With r²SCAN on HSE06 geometries, we obtain for interstitial Au (Au<sub>i</sub>) in wurtzite GaN [P6<sub>3</sub>mc] (charge +2, spin 1/2, about Cs symmetry, nucleus: Ga with 4 N at 1.88 to 2.22 Å, 1 Au at 2.33 Å and 3 Ga at 2.57 to 2.73 Å, part of the defect, 3.54 Å from the atom with the most spin) (remark: the isotropic part lacks core polarization; in a test radical the isotropic part was over 25% off the all-electron value) a Fermi contact term for ⁶⁹Ga of -2.02 MHz and an axial hyperfine coupling constant b of ⁶⁹Ga (with A∥ = a + 2b) of -1.04 MHz.